Calculated properties

When a Zn atom (neighbours O at 1.94, 2.04 and 2.10 Å; H at 1.66 Å; nearest metal Ga at 3.00 Å; 1.59 Å from the defect) at an O vacancy holding one H (charge -1; as H on metal; the missing O was bonded to 2 In and 2 Zn; nearest metals Zn at 1.6 Å, Zn at 2.2 Å, In at 2.3 Å, In at 2.6 Å and Zn at 3.1 Å) in amorphous-phase InGaZnO₄ is calculated with DFT (r2SCAN) (remark: not checked against measurements; a learned potential made the glass; it may ionize in a larger cell; metals trap two of the electrons, and in HSE06 such forms are almost never as stable as charge +1; includes a lasting rearrangement of the glass; without the cell's charged background, about 0.2 eV higher per unit of positive charge; with the core hole its sign may differ), the Zn 1s XPS binding energy shift (initial-state approximation) referenced to the mean of all Zn sites in the defect-free film is 0.86 eV and the defect-induced initial-state shift in the Zn 1s binding energy of the same atom is 0.30 eV.